rock salt Al0.67Sc0.33N with Ge on 12.5% of the cation sites and compensating vacancies on 4.17% of the cation sites, stress-free, one quasi-random Al24Sc16Ge6N48 cell | r²SCAN+rVV10 (remark: this method missed its lab check) | energy relative to the wurtzite phase: 127.0 meV per formula unit